{"compound": "(100) ScTi2PtN surface", "space_group": "I4/mcm", "system": "8.5 Å film", "method": "HSE06", "work function [eV]": 3.0}
{"compound": "(010) La2NiGaSi2 surface", "space_group": "Imm2", "system": "6.3 Å film", "method": "PBEsol", "density of states within about 0.2 eV of the Fermi energy [states/eV per atom]": 0.941}
{"compound": "Ga3Al3P5Sb", "space_group": "P3m1", "system": "Zn substituting for Al (site 1 of 3), 1 in 9", "method": "PBEsol", "energy of substitution [eV]": 0.2}
{"compound": "Y3Pd2Sn3", "space_group": "P-62m", "method": "r2SCAN", "a-axis length [Å]": 7.599, "cell length c [Å]": 3.770, "D_calc [g/cc]": 7.360, "mean nearest-neighbour (NN) spacing [Å]": 2.922, "separation of the closest pair of atoms [Å]": 2.878}
{"compound": "Ta2RuPt", "space_group": "I4/mmm", "system": "Fe substituting for Ru, 1 in 8", "method": "r²SCAN+rVV10", "density of states within about 0.4 eV of the Fermi energy [states/eV per atom]": 0.694}
{"compound": "t-hafnium oxide", "system": "Hf-site vanadium, 6.25% V", "method": "PBEsol", "net μ_spin per cell [Bohr magnetons]": 1, "largest on-site spin moment [Bohr magnetons]": 0.781}
{"compound": "CdIn2O4 (cadmium indate)", "space_group": "I41/amd", "system": "Cd-site Ge, 1 in 4", "method": "HSE06", "calculated energy gap between occupied and unoccupied states [eV]": 1.077}
{"compound": "Pt5PbP", "space_group": "P4/mmm", "method": "HSEsol", "volume per atom [A^3/atom]": 16}
{"compound": "Ba2SrCaP2O", "space_group": "Immm", "method": "r2SCAN", "directional harmonic mean hole mass ⟨1/mh*⟩⁻¹ [mₑ]": 0.329, "modulus of rigidity (Hill average) [GPa]": 33.29, "E_VRH [GPa]": 82.29, "mixing enthalpy with respect to I4/mmm Ba2Sr2P2O and I4/mmm Ba2Ca2P2O [meV atom⁻¹]": 11.79, "Poisson's ratio (Voigt–Reuss–Hill average)": 0.236, "longitudinal acoustic velocity (polycrystalline average) [km s⁻¹]": 4.797}
{"compound": "Si2Te2I", "space_group": "P-1", "system": "sheet, 4 layers", "method": "r²SCAN+D3(BJ)", "electron affinity (EA) [eV]": 3.4}
{"compound": "Zr4InGe", "space_group": "P4/mcc", "system": "neutral In-on-Zr antisite, 24-atom cell", "method": "HSE06", "density of states within about 0.4 eV of the Fermi energy [states/eV per atom]": 0.580}
{"compound": "CdBi2", "space_group": "I4122", "system": "Cd-site Ag, 1 in 8", "method": "r²SCAN+SOC", "remark": "doubtful: it includes the strain energy of another functional's geometry", "energy of substitution [eV]": 0.5}
{"compound": "TiSi2 (titanium disilicide)", "space_group": "P3212", "system": "Ti-site Ta, 1 in 9", "method": "SevenNet-l3i5 (machine-learned potential)", "energy of substitution [eV]": 0.3}
{"compound": "(110) BeGeSb2 surface", "space_group": "I-42d", "system": "10.3 Å film", "method": "LDA", "calculated electronic band gap [eV]": 0.0}
{"compound": "SiC2N4", "space_group": "Pn-3m", "method": "PBEsol", "volume per atom [A^3/atom]": 21}
{"compound": "Y4Se3S", "space_group": "Pm-3m", "system": "Y-site Bi (next to 6 Se), 1 in 16", "method": "r2SCAN", "a-axis length [Å]": 5.765, "average distance from the dopant site to its 6 nearest neighbors [Å]": 3.101, "per-atom volume change ΔV/V0 [%]": 3.172}
{"compound": "Ag3AuSn", "space_group": "Cm", "method": "WC", "density of states within about 0.4 eV of the Fermi energy [states/eV per atom]": 0.276}
{"compound": "(001) RbTiSe2 surface", "space_group": "C2/c", "system": "8.3 Å film", "method": "GAM", "VBM depth below vacuum [eV]": 4.0}
{"compound": "(100) Y2MnAsO8 surface", "space_group": "I-4m2", "system": "7.1 Å film", "method": "PBEsol", "electron affinity (EA) [eV]": 5.0}
{"compound": "Mg4VO5", "space_group": "I4/m", "system": "(001) surface, 8.5 Å film", "method": "PBEsol+U", "remark": "not the ground state", "largest on-site spin moment [Bohr magnetons]": 2.692}
{"compound": "MgAuIn", "space_group": "P-62m", "system": "neutral In vacancy defect, 27-atom cell, from the pure elements", "method": "PET-OMat-S (machine-learned potential)", "defect formation energy [eV]": 0.8}
{"compound": "MgIrZn", "system": "(110) film, about 9 Å thick, with Cd for the outermost Mg", "method": "r2SCAN", "work function [eV]": 4.6}
{"compound": "(110) TaPt5 surface", "space_group": "C2/m", "system": "14.1 Å film", "method": "mBEEF", "density of states within about 0.2 eV of the Fermi energy [states/eV per atom]": 0.641}
{"compound": "GeS (germanium monosulfide)", "space_group": "P3m1", "system": "sheet, 1 layer", "method": "LDA", "energy of cleavage [J/m^2]": 0.2}
{"compound": "spinel cadmium indium selenide", "system": "neutral Cd vacancy defect, 28-atom cell", "method": "PBEsol", "density of states within about 0.4 eV of the Fermi energy [states/eV per atom]": 0.653}
{"compound": "GdPdSb", "space_group": "P63mc", "method": "PBEsol+U+SOC", "density of states within about 0.2 eV of the Fermi energy [states/eV per atom]": 0.149, "largest on-site spin moment [Bohr magnetons]": 6.867, "maximum absolute m_orb over all atomic sites [Bohr magnetons]": 0.004}
{"compound": "(110) MoRhPt surface", "space_group": "I4mm", "system": "3.9 Å film", "method": "r2SCAN", "mean nearest-neighbour (NN) spacing [Å]": 2.544, "extent of the slab's atomic coordinates along the surface normal [Å]": 1.897, "separation of the closest pair of atoms [Å]": 2.510}
{"compound": "Sr2TaNbO7", "space_group": "Amm2", "method": "PBEsol", "remark": "doubtful: the cell and its end members may not have kept one structure", "mixing enthalpy with respect to Cmcm Sr2Ta2O7 and Cmcm Sr2Nb2O7 [meV atom⁻¹]": 0.176}
{"compound": "(10-10) NbRuCo surface", "space_group": "P63/mmc", "system": "14.5 Å film", "method": "r2SCAN", "remark": "doubtful", "mean nearest-neighbour (NN) spacing [Å]": 2.464, "extent of the slab's atomic coordinates along the surface normal [Å]": 13.31, "separation of the closest pair of atoms [Å]": 2.248}
{"compound": "Na3Ce2C4O12F", "space_group": "P63/mmc", "method": "PBEsol", "largest on-site spin moment [Bohr magnetons]": 0.931}
{"compound": "RbIn4I5", "space_group": "I4/m", "system": "(100) surface, 10.9 Å film", "method": "TASK", "calculated min. direct gap [eV]": 3.628}
{"compound": "Cr3N2", "space_group": "C2/m", "system": "N-site C (site 2 of 3), 1 in 18", "method": "PBEsol", "energy of substitution [eV]": 1.0}